First-principles data

1. zirconium trialuminide (I4/mmm, No. 139), point defect V(Zr), Strukturbericht D0_23: RPBE + defect scattering theory (remark: not checked against measurements) residual resistivity in the dilute limit (averaged over directions) 44.5 μΩ cm per at.%
2. interstitial H near the interface of h-BN on monolayer MoS2, 3.6 Å into the h-BN from interface 2, bonded to 1 N at charge +1, bonded to 2 B at charge -1: HISS (remark: one site in one model; a metastable level in HSE06; not converged with the cell's size; the same calculation in HSE06 missed its lab check) transition level above valence band of monolayer MoS2 (0/-1) 2.13 eV
3. Laves phase Cu₃Mg₂Si: r2SCAN + spin-orbit coupling (remark: not checked against measurements) ballistic conductance per area (across the (0001) plane) 0.654 ×10¹⁵ S/m², ballistic conductance per area (across the (10-10) plane) 0.396 ×10¹⁵ S/m², ballistic conductance per area (across the (11-20) plane) 0.413 ×10¹⁵ S/m², ballistic conductance per area (across the (10-11) plane) 0.483 ×10¹⁵ S/m², ballistic conductance per area (mean over all planes) 0.510 ×10¹⁵ S/m²
4. the reaction cymene* + O* → cyclo[C(CH(CH3)2)CHCHC(CH2)CHCH]* + OH* on Ru(0001), cymene: p-cymene: harmonic transition-state theory on rev-vdW-DF2 (remark: this method missed its lab check on barriers) log10 of the forward rate constant in s⁻¹ (200 °C, per site at unit coverages) 1.2, log10 of the forward rate constant in s⁻¹ (300 °C, per site at unit coverages) 3.3, log10 of the forward rate constant in s⁻¹ (400 °C, per site at unit coverages) 4.8, log10 of the backward rate constant in s⁻¹ (300 °C, per site at unit coverages) 4.4